r2SCAN with a full core hole run on amorphous InGaZnO4 of low density (4.75 g/cm³), O atom (neighbours Ga at 1.85 Å (which has 4 O), In at 2.13 Å (5 O), In at 2.14 Å (5 O)), defect-free, quenched sample 1, 1 eV broadening, energy scale calibrated to ZnO's measured peak (remark: not checked against measurements; a learned potential made the glass) finished: σ_peak (O K-edge absorption, 1st of 3 peaks) = 0.91 Mb, peak absorption cross section at the oxygen K edge (2nd peak out of 3) = 0.97 Mb, peak absorption cross section σ_peak at the oxygen K edge (3rd peak out of 3) = 0.60 Mb